Calculated properties

At the r2SCAN level, ordered SrGa₂.₅Al₁.₅ (space group P4̄m2) shows a mean atomic volume of 21.4 Å³/atom.

At the HSE06 level, VEuF₆ (space group R3̄) shows a calculated band gap of 1.03 eV.

At the r2SCAN level, Ni₆VMg (space group P4/mmm) shows an interband ε2 at 0.5 eV of 39, an interband ε2 at 0.75 eV of 66, an interband ε2 at 1 eV of 65, an interband ε2 at 1.25 eV of 56, an interband ε2 at 1.5 eV of 59 and an interband ε2 at 2 eV of 38.

According to r2SCAN, Zn₇MgBa₃ (space group Cmcm) has a ⟨q_Bader⟩(Ba) of 1.17 e, a ⟨q_Bader⟩(Mg) of 1.32 e and a ⟨q_Bader⟩(Zn) of -0.69 e.

According to r2SCAN, RuFeTi₆ (space group I4/mmm) has a D(EF) of 1.02 per eV per atom.

At the r2SCAN level, CaCu6Sn2 (space group P4/mmm) shows a mean atomic volume of 16.9 Å³/atom.

According to r2SCAN, In₂Cu₄MnMg (space group P4/mmm) has a resistivity–mean free path product along the worst axis of 14.9 ×10⁻¹⁶ Ω m² and a spin polarisation of the current of 48 %.

At the r2SCAN level, PtCo₄ (space group I4/m) shows a bare plasma frequency ωpl of 6.19 eV, an rms electron group velocity at EF of 4.39 ×10⁵ m/s, a product of electrical resistivity ρ and carrier mean free path λ of 7.66 ×10⁻¹⁶ Ω m², a smallest principal plasma frequency of 6.16 eV, a maximum Drude plasma frequency of 6.27 eV and a figure of merit ρλ along the optimal transport axis of 6.88 ×10⁻¹⁶ Ω m².